| formula | space group | case | theory | remark | harmonic average of the effective mass of holes over crystal directions [mₑ] |
|---|---|---|---|---|---|
| BaSrBi4O12 | C2/m | - | r²SCAN | doubtful | 4.218 |
| K4BeAsP | R3m | - | HSE | doubtful | 2.445 |
| Na₃Ba₃Sb₂Bi | P6̄2m, #189 | at a pressure of 3 GPa | GGA-PBEsol | - | 0.194 |
| C₆H₈As₂O₄S | P2₁/m, #11 | - | rev-vdW-DF2 | - | 0.702 |